Relaxed structures from a DFT study of these cases:
- a 2-atom Zn cluster on θ-TaN(0001), with a full layer of NH in the places of the next N
- a single Zn adatom on θ-TaN(0001), with a full layer of NH in the places of the next N
- a 3-atom Zn cluster on θ-TaN(0001), with a full layer of NH in the places of the next N
- a 4-atom Zn cluster on θ-TaN(0001), with a full layer of NH in the places of the next N
- a 5-atom Zn cluster on θ-TaN(0001), with a full layer of NH in the places of the next N
- a 6-atom Zn cluster on θ-TaN(0001), with a full layer of NH in the places of the next N

They can include metastable forms and reference structures, such as a clean host or a free molecule. Learned potentials proposed many of the starting structures, and made any amorphous part.

A slab (H12N48Ta48Zn6), relaxed in PBEsol with the first 36 atoms held:
114
Lattice="10.1499 0 0 -5.0749 8.79 0 0 0 29.4" pbc="T T F"
Ta 0 0 2
Ta 5.075 0 2
Ta 2.537 1.465 2
Ta 7.612 1.465 2
Ta 0 2.93 2
Ta 5.075 2.93 2
Ta -2.538 4.395 2
Ta 2.537 4.395 2
Ta 0 5.86 2
Ta 5.075 5.86 2
Ta -2.538 7.325 2
Ta 2.537 7.325 2
N 3.383 0 3.44
N 8.458 0 3.44
N 0.846 1.465 3.44
N 5.921 1.465 3.44
N -1.692 2.93 3.44
N 3.383 2.93 3.44
N 0.846 4.395 3.44
N 5.921 4.395 3.44
N -1.692 5.86 3.44
N 3.383 5.86 3.44
N -4.229 7.325 3.44
N 0.846 7.325 3.44
Ta 0 0 4.88
Ta 5.075 0 4.88
Ta 2.537 1.465 4.88
Ta 7.612 1.465 4.88
Ta 0 2.93 4.88
Ta 5.075 2.93 4.88
Ta -2.538 4.395 4.88
Ta 2.537 4.395 4.88
Ta 0 5.86 4.88
Ta 5.075 5.86 4.88
Ta -2.538 7.325 4.88
Ta 2.537 7.325 4.88
N 3.385 0 6.31
N 8.457 0 6.31
N 0.846 1.465 6.308
N 5.921 1.464 6.309
N 3.382 2.93 6.308
N 8.457 2.929 6.31
N 0.846 4.394 6.308
N 5.921 4.396 6.308
N -1.693 5.86 6.309
N 3.382 5.861 6.31
N -4.229 7.325 6.309
N 0.846 7.326 6.31
Ta 0 0 7.757
Ta 5.078 0 7.762
Ta 2.539 1.466 7.758
Ta 7.611 1.462 7.762
Ta -0.001 2.928 7.759
Ta 5.074 2.93 7.755
Ta 2.535 4.397 7.758
Ta 7.611 4.394 7.758
Ta 0 5.86 7.757
Ta 5.074 5.863 7.758
Ta -2.535 7.325 7.759
Ta 2.536 7.327 7.763
N 3.396 0 9.166
N 0.849 1.461 9.16
N 5.92 1.465 9.164
N 3.384 2.935 9.157
N 8.451 2.919 9.166
N 0.84 4.394 9.159
N 5.915 4.396 9.157
N -1.69 5.855 9.16
N 3.376 5.871 9.168
N -4.226 7.329 9.16
N 0.845 7.323 9.168
N 3.385 8.789 9.168
Ta 5.058 -0.001 10.633
Ta 2.543 1.465 10.62
Ta 7.62 1.479 10.633
Ta -0.003 2.924 10.619
Ta 5.069 2.938 10.598
Ta 2.533 4.399 10.618
Ta 7.608 4.389 10.62
Ta -0.004 5.852 10.601
Ta 5.072 5.865 10.619
Ta -2.532 7.324 10.62
Ta 2.546 7.309 10.638
Ta -5.068 8.788 10.601
N 0.846 1.462 11.848
N 3.388 2.931 11.848
N 0.843 4.395 11.849
N 5.917 4.391 11.848
N -1.691 5.858 11.849
N -4.229 7.327 11.848
N 3.367 0 11.861
N 8.466 0.007 11.944
N 5.917 1.472 11.933
N -1.684 2.944 11.861
N 3.391 5.843 11.861
N 0.837 7.321 11.944
H 9.088 0.024 12.763
H 5.604 2.023 12.751
H 0.516 6.789 12.764
H 3.366 0.005 12.887
H 0.888 1.485 12.868
H -1.68 2.952 12.886
H 3.379 2.972 12.875
H 0.852 4.365 12.869
H 5.894 4.424 12.875
H -1.722 5.839 12.869
H 3.404 5.826 12.887
H -4.198 7.31 12.868
Zn 6.767 0.001 13.048
Zn 5.025 2.987 14.956
Zn 5.13 0.205 15.093
Zn 7.361 1.505 15.108
Zn 2.499 7.302 15.059
Zn 1.705 8.719 17.063

A slab (H12N48Ta48Zn6), relaxed in PBEsol with the first 36 atoms held:
114
Lattice="10.1499 0 0 -5.0749 8.79 0 0 0 29.4" pbc="T T F"
Ta 0 0 2
Ta 5.075 0 2
Ta 2.537 1.465 2
Ta 7.612 1.465 2
Ta 0 2.93 2
Ta 5.075 2.93 2
Ta -2.538 4.395 2
Ta 2.537 4.395 2
Ta 0 5.86 2
Ta 5.075 5.86 2
Ta -2.538 7.325 2
Ta 2.537 7.325 2
N 3.383 0 3.44
N 8.458 0 3.44
N 0.846 1.465 3.44
N 5.921 1.465 3.44
N -1.692 2.93 3.44
N 3.383 2.93 3.44
N 0.846 4.395 3.44
N 5.921 4.395 3.44
N -1.692 5.86 3.44
N 3.383 5.86 3.44
N -4.229 7.325 3.44
N 0.846 7.325 3.44
Ta 0 0 4.88
Ta 5.075 0 4.88
Ta 2.537 1.465 4.88
Ta 7.612 1.465 4.88
Ta 0 2.93 4.88
Ta 5.075 2.93 4.88
Ta -2.538 4.395 4.88
Ta 2.537 4.395 4.88
Ta 0 5.86 4.88
Ta 5.075 5.86 4.88
Ta -2.538 7.325 4.88
Ta 2.537 7.325 4.88
N 3.383 0 6.308
N 8.458 0 6.308
N 0.846 1.465 6.308
N 5.921 1.465 6.308
N -1.692 2.93 6.308
N 3.383 2.93 6.308
N 0.845 4.395 6.308
N 5.921 4.395 6.308
N -1.692 5.86 6.308
N 3.383 5.86 6.308
N -4.229 7.325 6.308
N 0.846 7.325 6.308
Ta 0 0 7.758
Ta 5.075 0 7.759
Ta 2.537 1.465 7.758
Ta 7.612 1.465 7.759
Ta 0 2.93 7.759
Ta 5.075 2.93 7.757
Ta -2.538 4.395 7.758
Ta 2.537 4.395 7.757
Ta -0.001 5.86 7.758
Ta 5.075 5.86 7.757
Ta -2.538 7.325 7.759
Ta 2.537 7.325 7.758
N 3.383 0 9.159
N 8.458 0 9.158
N 0.846 1.465 9.158
N 5.921 1.463 9.156
N -1.692 2.93 9.158
N 3.383 2.929 9.152
N 0.844 4.395 9.156
N 5.921 4.395 9.152
N -1.692 5.86 9.158
N 3.383 5.861 9.152
N -4.228 7.327 9.156
N 0.846 7.325 9.158
Ta 5.074 0.001 10.617
Ta 2.537 1.464 10.615
Ta 7.612 1.466 10.616
Ta 0 2.93 10.616
Ta 5.075 2.929 10.609
Ta -2.537 4.395 10.615
Ta 2.535 4.395 10.609
Ta 0.001 5.86 10.616
Ta 5.076 5.861 10.609
Ta -2.538 7.324 10.616
Ta 2.537 7.325 10.614
Ta 5.074 8.789 10.616
N 3.383 0.001 11.845
N 0.845 1.465 11.844
N 5.919 1.468 11.842
N -1.693 2.93 11.844
N 3.386 2.935 11.837
N 0.848 4.395 11.842
N 5.915 4.394 11.837
N -1.692 5.86 11.844
N 3.385 5.856 11.836
N 0.847 7.324 11.845
N 5.919 7.323 11.842
N 3.383 8.789 11.844
H 3.38 0.006 12.87
H 0.85 1.466 12.87
H 5.921 1.466 12.869
H 8.452 2.934 12.87
H 3.401 2.955 12.87
H 0.841 4.393 12.869
H 5.895 4.393 12.87
H 3.395 5.842 12.868
H -1.698 5.855 12.87
H -4.228 7.328 12.869
H 0.857 7.315 12.87
H 3.38 8.782 12.87
Zn 5.05 2.944 14.847
Zn 2.552 4.407 14.84
Zn 5.059 5.82 14.84
Zn 2.709 1.81 14.897
Zn 7.221 4.376 14.906
Zn 2.743 7.003 14.885

A slab (H12N48Ta48Zn6), relaxed in PBEsol with the first 36 atoms held:
114
Lattice="10.1499 0 0 -5.0749 8.79 0 0 0 29.4" pbc="T T F"
Ta 0 0 2
Ta 5.075 0 2
Ta 2.537 1.465 2
Ta 7.612 1.465 2
Ta 0 2.93 2
Ta 5.075 2.93 2
Ta -2.538 4.395 2
Ta 2.537 4.395 2
Ta 0 5.86 2
Ta 5.075 5.86 2
Ta -2.538 7.325 2
Ta 2.537 7.325 2
N 3.383 0 3.44
N 8.458 0 3.44
N 0.846 1.465 3.44
N 5.921 1.465 3.44
N -1.692 2.93 3.44
N 3.383 2.93 3.44
N 0.846 4.395 3.44
N 5.921 4.395 3.44
N -1.692 5.86 3.44
N 3.383 5.86 3.44
N -4.229 7.325 3.44
N 0.846 7.325 3.44
Ta 0 0 4.88
Ta 5.075 0 4.88
Ta 2.537 1.465 4.88
Ta 7.612 1.465 4.88
Ta 0 2.93 4.88
Ta 5.075 2.93 4.88
Ta -2.538 4.395 4.88
Ta 2.537 4.395 4.88
Ta 0 5.86 4.88
Ta 5.075 5.86 4.88
Ta -2.538 7.325 4.88
Ta 2.537 7.325 4.88
N 3.383 0 6.308
N 8.458 0 6.308
N 0.846 1.465 6.308
N 5.92 1.465 6.308
N -1.692 2.93 6.308
N 3.383 2.93 6.308
N 0.846 4.395 6.308
N 5.921 4.395 6.308
N -1.692 5.86 6.308
N 3.383 5.86 6.308
N -4.229 7.325 6.308
N 0.846 7.325 6.308
Ta 0 0 7.758
Ta 5.075 0 7.757
Ta 2.537 1.465 7.758
Ta 7.612 1.465 7.759
Ta 0 2.93 7.758
Ta 5.075 2.93 7.759
Ta -2.538 4.395 7.758
Ta 2.537 4.395 7.758
Ta 0 5.86 7.757
Ta 5.075 5.86 7.758
Ta -2.538 7.325 7.757
Ta 2.537 7.325 7.758
N 3.382 0.001 9.152
N 8.458 0 9.158
N 0.845 1.465 9.158
N 5.921 1.466 9.156
N -1.692 2.93 9.158
N 3.383 2.93 9.158
N 0.847 4.393 9.156
N 5.921 4.395 9.158
N -1.692 5.859 9.152
N 3.383 5.86 9.158
N 0.847 7.325 9.152
N 5.918 7.325 9.156
Ta 0.001 0.001 10.616
Ta 5.075 0.001 10.61
Ta 2.537 1.466 10.614
Ta 7.611 1.464 10.615
Ta -0.001 2.931 10.616
Ta 5.074 2.928 10.615
Ta 2.537 4.396 10.616
Ta 7.612 4.394 10.616
Ta 0.001 5.859 10.609
Ta 5.076 5.86 10.616
Ta -2.539 7.325 10.609
Ta 2.538 7.325 10.614
N 0.846 1.465 11.844
N 5.919 1.463 11.843
N -1.692 2.929 11.844
N 3.382 2.929 11.844
N 0.845 4.397 11.841
N 5.92 4.395 11.844
N -1.689 5.865 11.838
N 3.382 5.861 11.844
N -4.227 7.325 11.841
N 0.84 7.325 11.838
N -1.689 8.786 11.838
N 3.382 8.789 11.844
H 0.853 1.463 12.87
H 5.925 1.472 12.869
H -1.688 2.928 12.871
H 3.38 2.919 12.868
H 0.849 4.39 12.87
H 5.917 4.397 12.871
H -1.673 5.893 12.87
H 3.377 5.865 12.87
H 0.828 7.334 12.87
H 5.915 7.326 12.87
H -1.676 8.78 12.87
H 3.375 8.781 12.868
Zn -2.434 4.563 14.817
Zn -0.107 5.736 14.845
Zn -2.59 7.165 14.846
Zn 2.634 0.967 14.943
Zn 2.06 7.17 14.942
Zn -0.1 8.622 14.863

A slab (H12N48Ta48Zn6), relaxed in PBEsol with the first 36 atoms held:
114
Lattice="10.1499 0 0 -5.0749 8.79 0 0 0 29.4" pbc="T T F"
Ta 0 0 2
Ta 5.075 0 2
Ta 2.537 1.465 2
Ta 7.612 1.465 2
Ta 0 2.93 2
Ta 5.075 2.93 2
Ta -2.538 4.395 2
Ta 2.537 4.395 2
Ta 0 5.86 2
Ta 5.075 5.86 2
Ta -2.538 7.325 2
Ta 2.537 7.325 2
N 3.383 0 3.44
N 8.458 0 3.44
N 0.846 1.465 3.44
N 5.921 1.465 3.44
N -1.692 2.93 3.44
N 3.383 2.93 3.44
N 0.846 4.395 3.44
N 5.921 4.395 3.44
N -1.692 5.86 3.44
N 3.383 5.86 3.44
N -4.229 7.325 3.44
N 0.846 7.325 3.44
Ta 0 0 4.88
Ta 5.075 0 4.88
Ta 2.537 1.465 4.88
Ta 7.612 1.465 4.88
Ta 0 2.93 4.88
Ta 5.075 2.93 4.88
Ta -2.538 4.395 4.88
Ta 2.537 4.395 4.88
Ta 0 5.86 4.88
Ta 5.075 5.86 4.88
Ta -2.538 7.325 4.88
Ta 2.537 7.325 4.88
N 3.385 0.002 6.311
N 8.457 -0.001 6.309
N 0.848 1.466 6.31
N 5.92 1.464 6.31
N -1.692 2.929 6.309
N 3.383 2.929 6.309
N 0.845 4.395 6.308
N 5.92 4.394 6.308
N -1.692 5.86 6.307
N 3.382 5.862 6.309
N 0.845 7.328 6.311
N 5.92 7.324 6.307
Ta 5.076 0.003 7.767
Ta 2.541 1.466 7.763
Ta 7.613 1.462 7.76
Ta 0.002 2.929 7.756
Ta 5.073 2.928 7.758
Ta 2.535 4.396 7.755
Ta 7.611 4.392 7.755
Ta -0.002 5.863 7.755
Ta 5.072 5.859 7.755
Ta -2.535 7.325 7.754
Ta 2.535 7.329 7.761
Ta -5.072 8.788 7.754
N 3.392 0.004 9.176
N 0.863 1.461 9.168
N 5.923 1.466 9.173
N 3.377 2.933 9.165
N 8.458 2.921 9.159
N 0.842 4.4 9.158
N 5.912 4.389 9.157
N -1.694 5.857 9.154
N 3.371 5.868 9.163
N -4.227 7.32 9.154
N 0.839 7.335 9.172
N 3.39 8.786 9.162
Ta 2.521 1.468 10.646
Ta 7.634 1.47 10.618
Ta 0.002 2.929 10.615
Ta 5.072 2.933 10.605
Ta 2.524 4.401 10.601
Ta 7.61 4.39 10.611
Ta -0.005 5.862 10.597
Ta 5.069 5.855 10.614
Ta -2.544 7.322 10.593
Ta 2.543 7.312 10.633
Ta -5.065 8.785 10.596
Ta 5.066 0.006 10.657
N 0.84 4.402 11.845
N 5.926 4.394 11.847
N -1.693 5.864 11.84
N 5.92 7.321 11.841
N 8.467 0.001 11.926
N 0.821 1.461 11.866
N 5.972 1.498 11.936
N -1.686 2.941 11.85
N 3.388 5.845 11.861
N 0.844 7.313 11.933
N -1.695 8.77 11.929
N 3.426 2.941 11.951
H 3.253 3.659 12.675
H 9.07 0.025 12.761
H 5.926 2.064 12.796
H 0.565 6.823 12.794
H -1.85 8.182 12.758
H 0.786 1.474 12.889
H -1.688 2.925 12.875
H 0.817 4.373 12.865
H 5.913 4.427 12.868
H -1.729 5.789 12.859
H 3.381 5.925 12.885
H 5.925 7.299 12.863
Zn 1.734 8.742 13.156
Zn 3.629 1.511 13.345
Zn 5.154 0.703 14.955
Zn 2.915 7.645 15.2
Zn 7.813 1.384 15.305
Zn 1.462 8.691 16.872

A slab (H12N48Ta48Zn6), relaxed in PBEsol with the first 36 atoms held:
114
Lattice="10.1499 0 0 -5.0749 8.79 0 0 0 29.4" pbc="T T F"
Ta 0 0 2
Ta 5.075 0 2
Ta 2.537 1.465 2
Ta 7.612 1.465 2
Ta 0 2.93 2
Ta 5.075 2.93 2
Ta -2.538 4.395 2
Ta 2.537 4.395 2
Ta 0 5.86 2
Ta 5.075 5.86 2
Ta -2.538 7.325 2
Ta 2.537 7.325 2
N 3.383 0 3.44
N 8.458 0 3.44
N 0.846 1.465 3.44
N 5.921 1.465 3.44
N -1.692 2.93 3.44
N 3.383 2.93 3.44
N 0.846 4.395 3.44
N 5.921 4.395 3.44
N -1.692 5.86 3.44
N 3.383 5.86 3.44
N -4.229 7.325 3.44
N 0.846 7.325 3.44
Ta 0 0 4.88
Ta 5.075 0 4.88
Ta 2.537 1.465 4.88
Ta 7.612 1.465 4.88
Ta 0 2.93 4.88
Ta 5.075 2.93 4.88
Ta -2.538 4.395 4.88
Ta 2.537 4.395 4.88
Ta 0 5.86 4.88
Ta 5.075 5.86 4.88
Ta -2.538 7.325 4.88
Ta 2.537 7.325 4.88
N 8.46 0 6.309
N 0.845 1.464 6.309
N 5.92 1.464 6.308
N 3.382 2.929 6.309
N 8.457 2.929 6.307
N 0.845 4.397 6.31
N 5.92 4.395 6.307
N -1.692 5.863 6.311
N 3.383 5.859 6.308
N -4.227 7.326 6.311
N 0.845 7.324 6.309
N -1.693 8.789 6.311
Ta 0.004 0 7.761
Ta 2.534 1.464 7.759
Ta 7.612 1.462 7.754
Ta -0.003 2.932 7.754
Ta 5.072 2.927 7.755
Ta -2.539 4.397 7.754
Ta 2.535 4.396 7.756
Ta -0.002 5.864 7.763
Ta 5.078 5.86 7.755
Ta -2.536 7.328 7.768
Ta 2.539 7.324 7.755
Ta -0.001 8.787 7.759
N 3.383 0.002 9.175
N 0.838 1.469 9.161
N 5.919 1.455 9.158
N 3.375 2.925 9.159
N 8.452 2.931 9.154
N 0.834 4.407 9.166
N 5.919 4.391 9.154
N -1.694 5.87 9.176
N 3.389 5.86 9.158
N -4.217 7.324 9.173
N 0.851 7.321 9.166
N 3.396 8.784 9.163
Ta 2.53 1.485 10.616
Ta 7.61 1.458 10.612
Ta -0.011 2.937 10.595
Ta 5.072 2.925 10.611
Ta 2.535 4.395 10.614
Ta 7.611 4.388 10.593
Ta 0.011 5.847 10.646
Ta 5.079 5.857 10.596
Ta 2.549 7.317 10.602
Ta 0.005 8.789 10.608
Ta 5.06 8.789 10.633
Ta -2.529 7.321 10.659
N 5.918 1.469 11.847
N 3.389 2.94 11.85
N 8.454 2.927 11.84
N 5.923 4.396 11.841
N 3.391 5.858 11.844
N 3.388 0.065 11.939
N 0.842 1.475 11.924
N 0.854 4.371 11.864
N -1.705 5.845 11.93
N 5.912 7.318 11.935
N 3.367 8.788 11.86
N 0.833 7.363 11.953
H 1.543 7.541 12.685
H 3.873 0.35 12.803
H 0.568 2.019 12.755
H -2.119 5.397 12.759
H 5.626 6.819 12.788
H 8.509 0.031 12.884
H 5.957 1.475 12.868
H 3.375 2.935 12.874
H 8.433 2.917 12.862
H 5.879 4.329 12.859
H 0.879 4.358 12.887
H 3.38 5.822 12.865
Zn 1.603 0.012 13.164
Zn -0.551 6.887 13.325
Zn -1.984 7.765 14.976
Zn 0.016 0.496 15.186
Zn 2.292 1.59 15.316
Zn -3.437 8.511 16.848

A slab (H12N48Ta48Zn6, net moment 1.1 μB), relaxed in r2SCAN+rVV10 with the first 36 atoms held:
114
Lattice="10.1499 0 0 -5.0749 8.79 0 0 0 29.4" pbc="T T F"
Ta 0 0 2
Ta 5.075 0 2
Ta 2.537 1.465 2
Ta 7.612 1.465 2
Ta 0 2.93 2
Ta 5.075 2.93 2
Ta -2.538 4.395 2
Ta 2.537 4.395 2
Ta 0 5.86 2
Ta 5.075 5.86 2
Ta -2.538 7.325 2
Ta 2.537 7.325 2
N 3.383 0 3.44
N 8.458 0 3.44
N 0.846 1.465 3.44
N 5.921 1.465 3.44
N -1.692 2.93 3.44
N 3.383 2.93 3.44
N 0.846 4.395 3.44
N 5.921 4.395 3.44
N -1.692 5.86 3.44
N 3.383 5.86 3.44
N -4.229 7.325 3.44
N 0.846 7.325 3.44
Ta 0 0 4.88
Ta 5.075 0 4.88
Ta 2.537 1.465 4.88
Ta 7.612 1.465 4.88
Ta 0 2.93 4.88
Ta 5.075 2.93 4.88
Ta -2.538 4.395 4.88
Ta 2.537 4.395 4.88
Ta 0 5.86 4.88
Ta 5.075 5.86 4.88
Ta -2.538 7.325 4.88
Ta 2.537 7.325 4.88
N 3.383 0 6.314
N 8.458 0 6.316
N 0.846 1.465 6.314
N 5.92 1.465 6.314
N -1.692 2.93 6.314
N 3.383 2.93 6.315
N 0.846 4.395 6.314
N 5.921 4.395 6.314
N -1.692 5.86 6.316
N 3.383 5.86 6.314
N -4.229 7.325 6.314
N 0.846 7.325 6.314
Ta 0 0 7.769
Ta 5.075 0 7.77
Ta 2.537 1.465 7.77
Ta 7.612 1.465 7.769
Ta 0 2.93 7.77
Ta 5.075 2.93 7.769
Ta -2.538 4.395 7.77
Ta 2.537 4.395 7.769
Ta 0 5.86 7.769
Ta 5.075 5.86 7.77
Ta -2.538 7.325 7.769
Ta 2.537 7.325 7.77
N 3.388 -0.001 9.174
N 8.457 0 9.172
N 0.843 1.469 9.174
N 5.918 1.459 9.172
N -1.686 2.93 9.174
N 3.383 2.929 9.17
N 0.842 4.39 9.172
N 5.918 4.4 9.172
N -1.692 5.86 9.172
N 3.388 5.861 9.172
N 0.843 7.33 9.174
N 5.918 7.321 9.173
Ta 5.074 0.001 10.641
Ta 10.133 -0.001 10.637
Ta 2.544 1.477 10.641
Ta 7.62 1.453 10.636
Ta 0.001 2.93 10.641
Ta 5.061 2.928 10.634
Ta -2.528 4.408 10.642
Ta 2.542 4.382 10.634
Ta -0.014 5.861 10.636
Ta 5.076 5.862 10.642
Ta -2.53 7.31 10.637
Ta 2.544 7.34 10.642
N 8.459 0.004 11.868
N 0.85 1.452 11.868
N 5.927 1.477 11.864
N 3.385 2.934 11.861
N 8.446 2.928 11.868
N 0.853 4.406 11.864
N 5.922 4.382 11.862
N -1.689 5.862 11.868
N 3.372 5.855 11.862
N -4.221 7.339 11.866
N 0.85 7.313 11.868
N -1.705 8.788 11.868
H 8.468 0.027 12.883
H 0.84 1.435 12.883
H 5.957 1.459 12.881
H 8.439 2.91 12.884
H 3.395 2.952 12.878
H 5.924 4.347 12.88
H 0.822 4.424 12.881
H 3.341 5.837 12.88
H -1.677 5.878 12.883
H 0.838 7.297 12.884
H -4.189 7.396 12.88
H -1.715 8.773 12.883
Zn 5.074 5.852 14.849
Zn 5.054 2.961 14.907
Zn 2.549 4.439 14.904
Zn 2.711 1.854 14.994
Zn 7.208 4.395 14.984
Zn 2.768 7.017 14.973

A slab (H12N48Ta48Zn6), relaxed in RPBE with the first 36 atoms held:
114
Lattice="10.1499 0 0 -5.0749 8.79 0 0 0 29.4" pbc="T T F"
Ta 0 0 2
Ta 5.075 0 2
Ta 2.537 1.465 2
Ta 7.612 1.465 2
Ta 0 2.93 2
Ta 5.075 2.93 2
Ta -2.538 4.395 2
Ta 2.537 4.395 2
Ta 0 5.86 2
Ta 5.075 5.86 2
Ta -2.538 7.325 2
Ta 2.537 7.325 2
N 3.383 0 3.44
N 8.458 0 3.44
N 0.846 1.465 3.44
N 5.921 1.465 3.44
N -1.692 2.93 3.44
N 3.383 2.93 3.44
N 0.846 4.395 3.44
N 5.921 4.395 3.44
N -1.692 5.86 3.44
N 3.383 5.86 3.44
N -4.229 7.325 3.44
N 0.846 7.325 3.44
Ta 0 0 4.88
Ta 5.075 0 4.88
Ta 2.537 1.465 4.88
Ta 7.612 1.465 4.88
Ta 0 2.93 4.88
Ta 5.075 2.93 4.88
Ta -2.538 4.395 4.88
Ta 2.537 4.395 4.88
Ta 0 5.86 4.88
Ta 5.075 5.86 4.88
Ta -2.538 7.325 4.88
Ta 2.537 7.325 4.88
N 3.383 0 6.335
N 8.458 0 6.335
N 0.846 1.465 6.335
N 5.921 1.465 6.335
N -1.691 2.93 6.335
N 3.384 2.93 6.335
N 0.846 4.395 6.335
N 5.921 4.395 6.335
N -1.691 5.86 6.335
N 3.383 5.86 6.335
N -4.229 7.325 6.335
N 0.846 7.325 6.335
Ta 0.001 0 7.814
Ta 5.076 0 7.814
Ta 2.538 1.465 7.814
Ta 7.613 1.465 7.814
Ta 0.001 2.93 7.814
Ta 5.076 2.93 7.814
Ta -2.537 4.395 7.814
Ta 2.538 4.395 7.814
Ta 0.001 5.86 7.814
Ta 5.075 5.86 7.814
Ta -2.537 7.325 7.814
Ta 2.538 7.325 7.814
N 3.384 0 9.24
N 8.459 0 9.24
N 0.847 1.465 9.24
N 5.922 1.465 9.24
N -1.691 2.93 9.24
N 3.384 2.929 9.239
N 0.847 4.395 9.24
N 5.922 4.395 9.239
N -1.69 5.86 9.24
N 3.384 5.86 9.239
N -4.228 7.325 9.24
N 0.847 7.325 9.24
Ta 0.001 0 10.725
Ta 5.076 0 10.724
Ta 2.539 1.465 10.726
Ta 7.614 1.465 10.725
Ta 0.002 2.93 10.725
Ta 5.076 2.93 10.726
Ta -2.536 4.395 10.725
Ta 2.539 4.395 10.726
Ta 0.002 5.86 10.725
Ta 5.076 5.86 10.725
Ta -2.536 7.325 10.724
Ta 2.539 7.325 10.725
N 8.459 0 11.982
N 0.848 1.464 11.982
N 5.922 1.466 11.981
N -1.69 2.93 11.982
N 3.385 2.93 11.984
N 0.849 4.395 11.982
N 5.922 4.395 11.983
N -1.689 5.86 11.982
N 3.385 5.86 11.983
N -4.227 7.324 11.981
N 0.848 7.326 11.981
N -1.69 8.789 11.981
H 8.461 0 13
H 0.847 1.463 13
H 5.926 1.461 12.999
H -1.688 2.929 13
H 3.386 2.93 13.003
H 0.848 4.397 13.002
H 5.926 4.396 13.002
H -1.688 5.862 12.999
H 3.387 5.861 13.002
H -4.224 7.328 12.999
H 0.846 7.329 13
H -1.683 8.786 12.998
Zn 1.304 4.31 16.374
Zn 4.02 5.96 16.518
Zn 1.427 7.163 16.535
Zn 1.533 1.468 16.585
Zn 4.071 2.779 16.582
Zn 6.406 4.412 16.825

A slab (H12N48Ta48Zn6, net moment 2.9 μB), relaxed in r2SCAN+rVV10 with the first 36 atoms held:
114
Lattice="10.1499 0 0 -5.0749 8.79 0 0 0 29.4" pbc="T T F"
Ta 0 0 2
Ta 5.075 0 2
Ta 2.537 1.465 2
Ta 7.612 1.465 2
Ta 0 2.93 2
Ta 5.075 2.93 2
Ta -2.538 4.395 2
Ta 2.537 4.395 2
Ta 0 5.86 2
Ta 5.075 5.86 2
Ta -2.538 7.325 2
Ta 2.537 7.325 2
N 3.383 0 3.44
N 8.458 0 3.44
N 0.846 1.465 3.44
N 5.921 1.465 3.44
N -1.692 2.93 3.44
N 3.383 2.93 3.44
N 0.846 4.395 3.44
N 5.921 4.395 3.44
N -1.692 5.86 3.44
N 3.383 5.86 3.44
N -4.229 7.325 3.44
N 0.846 7.325 3.44
Ta 0 0 4.88
Ta 5.075 0 4.88
Ta 2.537 1.465 4.88
Ta 7.612 1.465 4.88
Ta 0 2.93 4.88
Ta 5.075 2.93 4.88
Ta -2.538 4.395 4.88
Ta 2.537 4.395 4.88
Ta 0 5.86 4.88
Ta 5.075 5.86 4.88
Ta -2.538 7.325 4.88
Ta 2.537 7.325 4.88
N 8.46 0 6.315
N 0.845 1.464 6.314
N 5.92 1.464 6.315
N 3.382 2.929 6.315
N 8.457 2.93 6.313
N 0.845 4.397 6.315
N 5.92 4.395 6.313
N -1.692 5.863 6.317
N 3.384 5.86 6.313
N -4.227 7.326 6.317
N 0.845 7.325 6.314
N -1.692 8.789 6.316
Ta 0.004 0 7.772
Ta 2.534 1.464 7.771
Ta 7.613 1.462 7.767
Ta -0.003 2.932 7.765
Ta 5.072 2.927 7.768
Ta -2.538 4.398 7.766
Ta 2.535 4.396 7.767
Ta -0.001 5.864 7.773
Ta 5.078 5.86 7.766
Ta -2.536 7.328 7.779
Ta 2.539 7.323 7.766
Ta -0.001 8.787 7.771
N 3.384 0.002 9.192
N 0.838 1.469 9.177
N 5.918 1.454 9.178
N 3.376 2.925 9.175
N 8.453 2.931 9.173
N 0.834 4.406 9.182
N 5.919 4.393 9.173
N -1.694 5.869 9.191
N 3.389 5.86 9.174
N -4.217 7.324 9.188
N 0.851 7.321 9.182
N 3.395 8.784 9.179
Ta 7.618 1.445 10.637
Ta 2.527 1.485 10.641
Ta -0.008 2.937 10.619
Ta 5.059 2.925 10.636
Ta -2.531 4.401 10.617
Ta 2.531 4.396 10.638
Ta 5.077 5.861 10.622
Ta 2.549 7.315 10.626
Ta 0.005 8.785 10.634
Ta 0.012 5.847 10.668
Ta -2.529 7.321 10.683
Ta 5.061 8.786 10.658
N 5.923 1.479 11.871
N 3.388 2.941 11.876
N 8.445 2.928 11.863
N 0.852 4.372 11.892
N 5.928 4.388 11.863
N 3.391 5.856 11.873
N 3.368 8.785 11.887
N 3.387 0.067 11.975
N 0.843 1.472 11.957
N -1.701 5.848 11.961
N 5.916 7.318 11.969
N 0.83 7.359 11.988
H 1.53 7.52 12.716
H 3.867 0.379 12.817
H 0.57 2.013 12.776
H -2.108 5.399 12.781
H 5.637 6.822 12.814
H 8.485 0.034 12.901
H 5.97 1.5 12.884
H 8.412 2.921 12.877
H 3.393 2.952 12.89
H 5.896 4.317 12.874
H 0.88 4.357 12.906
H 3.381 5.82 12.886
Zn 1.602 0.014 13.204
Zn -0.556 6.902 13.367
Zn -1.99 7.763 15.028
Zn 0.034 0.491 15.236
Zn 2.299 1.597 15.353
Zn -3.422 8.542 16.907
